Computed values

Sc₂PtAs (Cmcm, orthorhombic), (010) surface plane; the study of adsorption in HSE06 (starting from r2SCAN's structures); DFT-HSE06 adsorption energy of atomic oxygen 0.18 eV
ordered Cd₀.₇₅Zn₀.₂₅Te (I4̄2m, tetragonal), (102) surface plane; the study of adsorption in HSE06 (starting from r2SCAN+rVV10's structures); DFT-HSE06 adsorption energy of atomic oxygen 2.10 eV; DFT-HSE06 adsorption energy of atomic sulfur 0.80 eV; HSE06 adsorption energy difference ΔE_O* − ΔE_S* 1.30 eV
ordered Hg₀.₂₅Cd₀.₅Zn₀.₂₅Te (P4̄m2, tetragonal), (001) surface plane; the study of adsorption in HSE06 (starting from r2SCAN+rVV10's structures); DFT-HSE06 adsorption energy of atomic oxygen 2.35 eV; DFT-HSE06 adsorption energy of atomic sulfur 0.87 eV; HSE06 adsorption energy difference ΔE_O* − ΔE_S* 1.48 eV
ZnPtSe₂ (P4₂/mmc, tetragonal), (001) surface plane; the study of adsorption in HSE06 (starting from r2SCAN+rVV10's structures); DFT-HSE06 adsorption energy of atomic oxygen 2.32 eV; DFT-HSE06 adsorption energy of atomic sulfur 0.88 eV; HSE06 adsorption energy difference ΔE_O* − ΔE_S* 1.45 eV